Calculations on TiMo [I4/mmm, No. 139] with BEEF-vdW yield a density of 7.38 g/cc and a DOS at E_F of 1.53 per eV per atom.
Calculations on Li2Ti3ZnBi3 [P6_3/mcm, No. 193] with r²SCAN+rVV10 yield a density of 8.00 g/cc, an energy above the convex hull of competing phases of 81 meV atom⁻¹, an E_coh of 3.33 eV atom⁻¹ and a DOS at E_F of 0.40 per eV per atom.
With r²SCAN+rVV10, we obtain for TaO2 [C222_1, No. 20] a density of 10.04 g/cc, an E_coh of 7.52 eV atom⁻¹ and a DOS at E_F of 0.197 per eV per atom. Experimentally, TaO2 (phase not stated) has a density of 10 g/cm³ (tetragonal).
With r²SCAN+rVV10, we obtain for Hg2GeO4 [Fddd] a density of 8.90 g/cc, an energy above the convex hull of competing phases of 18 meV atom⁻¹ and an E_coh of 3.47 eV atom⁻¹.
Calculations on Ca2CuSi3 [Imm2, No. 44] with r2SCAN yield a density of 3.20 g/cc, an energy above the convex hull of competing phases of 98 meV atom⁻¹, an E_coh of 4.15 eV atom⁻¹ and a DOS at E_F of 0.46 per eV per atom.
Calculations on Ca2SnS4 [Ama2] with r²SCAN+rVV10 yield a density of 3.21 g/cc, an energy above the convex hull of competing phases of 79 meV atom⁻¹ and an E_coh of 4.45 eV atom⁻¹. In experiments on Ca2SnS4 (orthorhombic, Pnma), the density is 2.9256 g/cm³ (calculated from X-ray cell).
With r2SCAN, we obtain for PdZr2SeS3 [Pm, No. 6] a density of 5.10 g/cc, an energy above the convex hull of competing phases of 31 meV atom⁻¹ and an E_coh of 5.30 eV atom⁻¹.
Calculations on LiCu2VS4 [P-42m, No. 111] with r2SCAN yield a density of 3.05 g/cc, an energy above the convex hull of competing phases of -5 meV atom⁻¹ and an E_coh of 4.14 eV atom⁻¹.
Calculations on Li3Ir2 [R-3m] with r2SCAN yield a density of 9.64 g/cc, an energy above the convex hull of competing phases of 120 meV atom⁻¹, an E_coh of 3.98 eV atom⁻¹ and a DOS at E_F of 0.65 per eV per atom.
With r2SCAN, we obtain for Ru2Os6B10H [P-3m1, No. 164] a density of 13.43 g/cc, an E_coh of 6.84 eV atom⁻¹ and a DOS at E_F of 0.233 per eV per atom.
With r2SCAN, we obtain for Li4PdH4 [P4/mmm, No. 123] a density of 2.84 g/cc, an energy above the convex hull of competing phases of 24 meV atom⁻¹, an E_coh of 2.64 eV atom⁻¹ and a DOS at E_F of 0.09 per eV per atom.
Calculations on LaThBeSi3 [Imm2, No. 44] with r²SCAN+rVV10 yield a density of 6.39 g/cc, an energy above the convex hull of competing phases of 27 meV atom⁻¹, an E_coh of 5.51 eV atom⁻¹ and a DOS at E_F of 0.32 per eV per atom.
Calculations on Ca3Ge3H2 [Cmcm, No. 63] with r²SCAN+rVV10 yield a density of 3.73 g/cc, an energy above the convex hull of competing phases of 32 meV atom⁻¹, an E_coh of 3.57 eV atom⁻¹ and a DOS at E_F of 0.19 per eV per atom.
Calculations on CaF [P4/nmm, No. 129] with vdW-DF3-opt2 yield a density of 2.31 g/cc, an energy above the convex hull of competing phases of 53 meV atom⁻¹ and a DOS at E_F of 0.30 per eV per atom.
With r²SCAN+rVV10, we obtain for ZrI [P4/nmm] a density of 5.84 g/cc, an energy above the convex hull of competing phases of 296 meV atom⁻¹, an E_coh of 4.21 eV atom⁻¹ and a DOS at E_F of 0.43 per eV per atom.
With r2SCAN, we obtain for YRuGe [P4/nmm, No. 129] a density of 7.33 g/cc, an energy above the convex hull of competing phases of 46 meV atom⁻¹, an E_coh of 5.53 eV atom⁻¹ and a DOS at E_F of 0.62 per eV per atom.
Calculations on Ca4Ni7Ge6 [Im-3m, No. 229] with r2SCAN yield a density of 6.05 g/cc, an energy above the convex hull of competing phases of 101 meV atom⁻¹, an E_coh of 4.21 eV atom⁻¹ and a DOS at E_F of 0.39 per eV per atom.
Calculations on BaBe2(PO4)2 [C2/c, No. 15] with r2SCAN yield a density of 3.38 g/cc, an energy above the convex hull of competing phases of 55 meV atom⁻¹ and an E_coh of 5.88 eV atom⁻¹. As measured, BaBe2(PO4)2 (minjiangite, P6/mmm) has a density of 3.49 g/cm³ (single crystal, calculated from X-ray cell).
With r2SCAN, we obtain for LiHfCu4 [F-43m] a density of 8.96 g/cc, an energy above the convex hull of competing phases of 39 meV atom⁻¹, an E_coh of 4.01 eV atom⁻¹ and a DOS at E_F of 0.56 per eV per atom.
With optB86b-vdW, we obtain for CaSnI4 [Pmma, No. 51] a density of 4.52 g/cc and an energy above the convex hull of competing phases of 39 meV atom⁻¹.
Calculations on CaYPd [Pnma, No. 62] with PBE yield a density of 4.82 g/cc, an energy above the convex hull of competing phases of 28 meV atom⁻¹, an E_coh of 3.85 eV atom⁻¹ and a DOS at E_F of 0.89 per eV per atom.
With r2SCAN, we obtain for NaSnS2 [I-42m] a density of 3.74 g/cc, an energy above the convex hull of competing phases of 108 meV atom⁻¹ and an E_coh of 3.35 eV atom⁻¹.
Calculations on ordered K0.5Li0.5TaO3 [P4mm, No. 99] with r2SCAN yield a density of 6.64 g/cc, an energy above the convex hull of competing phases of 44 meV atom⁻¹ and an E_coh of 6.43 eV atom⁻¹.
With r2SCAN, we obtain for half-Heusler ErAuSn a density of 10.97 g/cc and an energy above the convex hull of competing phases of -180 meV atom⁻¹.
Calculations on ZnAl2S4 [R-3m, No. 166] with r²SCAN+rVV10 yield a density of 2.94 g/cc and an E_coh of 4.17 eV atom⁻¹. In the lab, ZnAl2S4 (β', P63mc) shows a density of 2.63 g/cm³ (298 K).
Calculations on AuPO4 [C2/c] with r²SCAN+rVV10 yield a density of 6.00 g/cc, an energy above the convex hull of competing phases of -116 meV atom⁻¹ and an E_coh of 4.58 eV atom⁻¹.
With r²SCAN+rVV10, we obtain for ordered Sr0.5Ca0.5IBr [C2/m, No. 12] a density of 3.82 g/cc, an energy above the convex hull of competing phases of 42 meV atom⁻¹ and an E_coh of 3.77 eV atom⁻¹.
With r2SCAN, we obtain for BiTaO4 [C2/c, No. 15] a density of 9.53 g/cc and an E_coh of 5.99 eV atom⁻¹. In experiments on BiTaO4 (phase not stated), the density is 9.149 g/cm³ (from XRD lattice parameters).
Calculations on KTl2BiCl6 [R-3, No. 148] with r²SCAN+rVV10 yield a density of 4.42 g/cc, an energy above the convex hull of competing phases of 47 meV atom⁻¹ and an E_coh of 3.05 eV atom⁻¹.
With r²SCAN+rVV10, we obtain for ZrSnS3 [Pnma, No. 62] a density of 4.24 g/cc, an energy above the convex hull of competing phases of -15 meV atom⁻¹ and an E_coh of 5.04 eV atom⁻¹. Experimentally, ZrSnS3 (Pnma) has a density of 4.302 g/cm³ (orthorhombic, calculated from X-ray cell).
With PBEsol, we obtain for CaYB4C4 [P4/m, No. 83] a density of 3.60 g/cc and a DOS at E_F of 0.10 per eV per atom.
With r²SCAN+rVV10, we obtain for NaGeSbTe3 [P3m1, No. 156] a density of 5.61 g/cc, an energy above the convex hull of competing phases of 23 meV atom⁻¹ and an E_coh of 2.94 eV atom⁻¹. In the lab, Ge0.5Na0.5Sb0.5Te1.5 (alloy, cubic, Fm-3m) shows a density of 5.64 g/cm³ (X-ray density, metastable, quenched).